DFT results

Crystal	Symmetry	Case	Theory	Remark	Result	experiment
1T-CrTe2	P-3m1	atomically thin sheet, 3-layer stack	PBEsol	-	density of states within about 0.2 eV of the Fermi energy 0.581 states/eV per atom; spin polarization near the Fermi level 51.98 %; highest spin magnetic moment among all atomic sites 2.632 Bohr magnetons	-
Mo2ReS3Se3	Cm	atomically thin sheet, 2-layer stack	r2SCAN+D3(BJ)	doubtful: the average over energy may be far from the value at the Fermi level itself, and can even change the other way	density of states within about 0.2 eV of the Fermi energy 0.533 states/eV per atom	-
RuNiSi4 (101) surface	P4/mmm	12.8 Å thick film	PW91	-	density of states within about 0.2 eV of the Fermi energy 0.358 states/eV per atom	-
WMoC2 (10-10) surface	P-3m1	7.6 Å thick film	PBEsol	-	density of states within about 0.2 eV of the Fermi energy 0.401 states/eV per atom	-
Heusler MnCo2Si (110) surface	-	5.9 Å thick film	PBEsol	-	density of states within about 0.2 eV of the Fermi energy 0.843 states/eV per atom; spin polarization near the Fermi level 12.17 %; highest spin magnetic moment among all atomic sites 3.315 Bohr magnetons	-
Na (001) surface	Pm-3n	7.5 Å thick film	PBE	-	density of states within about 0.2 eV of the Fermi energy 0.431 states/eV per atom	-
ScTaGe4 (110) surface	F222	6.6 Å thick film	WC	-	density of states within about 0.2 eV of the Fermi energy 0.440 states/eV per atom	-
MnFeTe2 (10-10) surface	P-3m1	14.4 Å thick film	LDA	-	density of states within about 0.2 eV of the Fermi energy 0.842 states/eV per atom; spin polarization near the Fermi level -13.58 %; highest spin magnetic moment among all atomic sites 3.521 Bohr magnetons	-
Fe3Ni2	Immm	-	PBEsol	-	density of states within about 0.2 eV of the Fermi energy 0.919 states/eV per atom; spin polarization near the Fermi level -38.24 %; highest spin magnetic moment among all atomic sites 2.554 Bohr magnetons	Fe0.6Ni0.4 (alloy, Fm-3m): ordered moment = 2.44 μB (polycrystal, for Fe, 298 K, disordered, neutron scattering)
HfZrC2 (10-10) surface	R-3m	4.7 Å thick film	PBEsol	-	density of states within about 0.2 eV of the Fermi energy 0.828 states/eV per atom	-
Pt3Au2Cu	C2/m	(100) surface, 4.3 Å film	PBE	doubtful	density of states within about 0.2 eV of the Fermi energy 0.987 states/eV per atom	-
α-NiS (10-10) surface	-	5.9 Å thick film	vdW-DF-C09	doubtful	density of states within about 0.2 eV of the Fermi energy 0.590 states/eV per atom	-
ScPt3	-	(111) film, about 9 Å thick	r2SCAN+rVV10	-	density of states within about 0.2 eV of the Fermi energy 0.910 states/eV per atom	-
TiMo	Cmmm	(100) surface, 6.3 Å film	r2SCAN	-	density of states within about 0.2 eV of the Fermi energy 1.396 states/eV per atom	-
Ag2CuAl2	Immm	-	PW91	-	density of states within about 0.2 eV of the Fermi energy 0.294 states/eV per atom	-
TaNbC2 (11-20) surface	P-6m2	5.5 Å thick film	PBE+SOC	doubtful	density of states within about 0.2 eV of the Fermi energy 0.265 states/eV per atom	-